DFT results

Compound; Space group; Method; Free-carrier plasma frequency [eV]; r.m.s. Fermi speed [×10⁵ m/s]; Interconnect figure of merit ρλ [×10⁻¹⁶ Ω m²]; Minimum plasma frequency [eV]; max. plasma freq. [eV]; Best-axis ρλ [×10⁻¹⁶ Ω m²]
rhombohedral TiMn4S8; R-3m; r²SCAN; 1.78; 2.28; 39.4; 1.75; 1.79; 35.4
rhombohedral Ga4Ir2NiSr; R-3m; r²SCAN; 4.62; 6.03; 16.2; 1.89; 5.50; 12.2
orthorhombic MoV2Ge6; C222; r²SCAN; 1.81; 2.62; 45.1; 1.74; 1.86; 41.1
trigonal Zn2LiRb3F9; P-3m1; r²SCAN; 0.87; 1.44; 97.8; 0.53; 1.00; 75.7
ThMn12-type Co12Y; -; r²SCAN; 4.43; 3.46; 11.8; 4.37; 4.55; 11.8
tetragonal Ir3TiLa2Si4; P-4m2; r²SCAN; 3.59; 3.56; 15.6; 1.99; 4.17; 12.4
Ba4IrSn; C2/c; r²SCAN; 1.61; 3.16; 67.2; 1.25; 2.09; 46.6
La3Ag4Si4; Immm; r²SCAN; 2.84; 3.95; 26.5; 2.16; 3.15; 21.7